DFT results

Task: estimate the transition-state theory on RPBE//r2SCAN+rVV10 result for the etch step (*Ge)(*Si)(*SiH)SiF + HF(g) → (*Ge)(*SiH)SiF2 + *SiH (HF breaking the Si-Si back bond; Ge in place of one of the site's Si neighbours) on Si(100)(2×1)-H, one H atop each dimer atom (A = 1.18 nm² per surface cell) (remark: r2SCAN+rVV10 missed its lab check on barriers).
Answer: log10 of the rate of crossing the barrier in s⁻¹ (from the gas at 1 Torr, per free site, 25 °C) -21.7, log10 of the rate of crossing the barrier in s⁻¹ (from the gas at 1 Torr, per free site, 250 °C) -11.1 and log10 of the rate of crossing the barrier in s⁻¹ (from the gas at 1 Torr, per free site, 600 °C) -5.3

Task: estimate the transition-state theory on rev-vdW-DF2//r2SCAN+rVV10 result for the etch step (*O)SiF3 + H2(g) → *OH + SiHF3(g) (H2 breaking the last Si-O back bond; once the site has reacted with 2 HF) on α-cristobalite SiO2(101) with 4.9 single silanols per nm² (1.63 nm² cell) (remark: r2SCAN+rVV10 missed its lab check on barriers).
Answer: log10 of the rate of crossing the barrier in s⁻¹ (from the gas at 1 Torr, per free site, 25 °C) -35.7, log10 of the rate of crossing the barrier in s⁻¹ (from the gas at 1 Torr, per free site, 250 °C) -19.5 and log10 of the rate of crossing the barrier in s⁻¹ (from the gas at 1 Torr, per free site, 600 °C) -10.9